DFT results

Formula  Space group  Theory  Remark  Formation energy [eV/atom]
tetragonal Ni2PtZn  I-4m2  r2SCAN+rVV10  doubtful: it includes the strain energy of another functional's geometry  -0.26
monoclinic N2VWZr  Cc  r2SCAN  -  -0.95
trigonal CdSe2Te2Zn3  P3m1  PET-MAD-S 1.6 (machine-learned potential)  -  -0.66
rhombohedral B2Bi7Ga2In3  R3m  PET-OMAD-S (machine-learned potential)  -  0.40